Compound, Case, Method, Remark, Result
amorphous In-Ga-Zn oxide (In:Ga:Zn = 1:1:2), H that isn't a hydroxyl's at an O vacancy holding one H (charge 0; with one electron trapped on metals), r²SCAN, not checked against measurements; a learned potential made the glass; such forms are almost never the stable ones; most sites may ionize in a larger cell, ⟨a_iso(¹H)⟩ over 12 sites 29 MHz; lowest ¹H A_iso among 12 sites 4 MHz; ¹H isotropic hyperfine parameter (upper end of the range over 12 sites) 114 MHz; 1σ scatter of the ¹H Fermi contact coupling over 12 sites 32 MHz
amorphous In-Zn oxide (In:Zn = 1:5), "H atom (neighbours Zn at 1.64 Å (which has 4 O), Zn at 1.78 Å (3 O); nearest O at 2.18 and 2.37 Å) with the most spin in its sphere at interstitial H (charge 0; as H on metal; nearest metals Zn at 1.6 Å, Zn at 1.8 Å, In at 2.7 Å, Zn at 2.9 Å and Zn at 2.9 Å)", LAK on r2SCAN geometries, a learned potential made the glass; the structure isn't a minimum in HSE06; this form is never the stable one in HSE06, isotropic hyperfine constant A_iso of ¹H 636 MHz; ¹H hyperfine interaction along the principal axis of weakest coupling 633 MHz; ¹H hyperfine coupling tensor principal component (intermediate in magnitude) 636 MHz; largest-magnitude eigenvalue of the ¹H hyperfine matrix 637 MHz
InGaZnO₄ (amorphous), H that isn't a hydroxyl's at an O vacancy holding two H (charge +1; with a neutral H atom or a hole on O), r²SCAN, not checked against measurements; a learned potential made the glass; such forms are almost never the stable ones; some sites aren't minima in HSE06; most sites ionize in HSE06, ⟨a_iso(¹H)⟩ over 10 sites 484 MHz; lowest ¹H A_iso among 10 sites 5 MHz; ¹H isotropic hyperfine parameter (upper end of the range over 10 sites) 861 MHz; 1σ scatter of the ¹H Fermi contact coupling over 10 sites 315 MHz; isotropic ¹H hyperfine coupling (mean over the 4 sites where it's bonded to 1 In and 1 Zn) 522 MHz; isotropic ¹H hyperfine coupling (mean over the 4 sites where it's bonded to 2 Zn) 509 MHz
amorphous phase of In-Ga-Zn-O with 3:1:2 cation stoichiometry, "H atom (neighbours In at 1.89 Å (which has 4 O), In at 1.91 Å (5 O); nearest O at 2.33 and 2.35 Å) at an O vacancy holding one H (charge 0; as H on metal; the missing O was bonded to 3 In and 1 Ga; nearest metals Zn at 1.7 Å, Ga at 1.8 Å, In at 2.5 Å, Zn at 2.9 Å and Zn at 3.5 Å)", HSE06 on r2SCAN geometries, not checked against measurements; a learned potential made the glass; this form is never the stable one in HSE06, isotropic hyperfine constant A_iso of ¹H 17.2 MHz; ¹H hyperfine interaction along the principal axis of weakest coupling 16.4 MHz; ¹H hyperfine coupling tensor principal component (intermediate in magnitude) 16.6 MHz; largest-magnitude eigenvalue of the ¹H hyperfine matrix 18.5 MHz